Computed values

[PBEsol] Si2Zr (space group #63), disorder due to antisite defects, degree of long-range order η = 0.49, 1 for perfect order, 0 for a random alloy (remark: the lattice partly rebuilt itself on relaxing; a cell changed shape, which a film might not allow; not fully relaxed): D_calc = 4.79 g/cm³, (V − V_perfect)/V_perfect at equal number of lattice sites (uncertainty ≥ 0.5 pp) = 4.5 %